Calculated properties

## a single Ta adatom at a close-packed step of Mo(110)
r2SCAN+rVV10 results
remark: this method missed its lab check on metal adatoms; the slab's magnetism may be an artefact
ΔE_ads at the bottom of the step, from the free atom (negative for exothermic adsorption): -7.953 eV

## Rh/Rh(111), single adatom at an A-type step with alternating Rh and In edge atoms
RPBE results
remark: the same calculation in r2SCAN+rVV10 missed its lab check on metal adatoms; the added element's arrangement is assumed
ΔE_ads at the bottom of the step, from the free atom (negative for exothermic adsorption): -4.629 eV

## lone Ir adatom on stepped Co(0001) at the B step (triangular microfacet)
r2SCAN+rVV10 results
remark: this method missed its lab check on metal adatoms; the adatom is metastable, as it's lower once it enters or rearranges the surface
ΔE_ads at the bottom of the step, from the free atom (negative for exothermic adsorption): -6.921 eV

## isolated Cu adatom at an Bi-alloyed close-packed step edge on Cu(100) (Bi in alternate edge sites)
r2SCAN+rVV10 results
remark: this method missed its lab check on metal adatoms; the adatom is metastable, as it's lower once it enters or rearranges the surface; the added element's arrangement is assumed
ΔE_ads at the bottom of the step, from the free atom (negative for exothermic adsorption): -3.763 eV

## single adatom of Ru at a step of type A (square microfacet) on Ru(0001), its edge row having Bi in every third site
RPBE results
remark: the same calculation in r2SCAN+rVV10 missed its lab check on metal adatoms; the adatom is metastable, as it's lower once it enters or rearranges the surface; functionals disagree on its spin; the added element's arrangement is assumed
ΔE_ads at the bottom of the step, from the free atom (negative for exothermic adsorption): -5.652 eV

## isolated Cu adatom at a close-packed step edge of Ta(110)
RPBE results
remark: the same calculation in r2SCAN+rVV10 missed its lab check on metal adatoms
ΔE_ads at the bottom of the step, from the free atom (negative for exothermic adsorption): -3.505 eV

## lone Cu adatom on stepped Au(111) at the B step (triangular microfacet)
r2SCAN+rVV10 results
remark: this method missed its lab check on metal adatoms
ΔE_ads at the bottom of the step, from the free atom (negative for exothermic adsorption): -3.711 eV

## a single Ru adatom at an A step (with a square microfacet) of Ag(111)
r2SCAN+rVV10 results
remark: this method missed its lab check on metal adatoms; the adatom is metastable, as it's lower once it enters or rearranges the surface
ΔE_ads at the bottom of the step, from the free atom (negative for exothermic adsorption): -3.560 eV

## Ir/Ir(111), single adatom at an A-type step with alternating Ir and Al edge atoms
PBEsol results
remark: the same calculation in r2SCAN+rVV10 missed its lab check on metal adatoms; the adatom is metastable, as it's lower once it enters or rearranges the surface; the added element's arrangement is assumed
ΔE_ads at the bottom of the step, from the free atom (negative for exothermic adsorption): -7.868 eV

## single Au atom adsorbed at an A-type, square-microfaceted step of Al(111)
RPBE results
remark: the same calculation in r2SCAN+rVV10 missed its lab check on metal adatoms
ΔE_ads at the bottom of the step, from the free atom (negative for exothermic adsorption): -3.414 eV

## single Ru atom adsorbed at an A-type, square-microfaceted step of Ni(111)
RPBE results
remark: the same calculation in r2SCAN+rVV10 missed its lab check on metal adatoms
ΔE_ads at the bottom of the step, from the free atom (negative for exothermic adsorption): -4.932 eV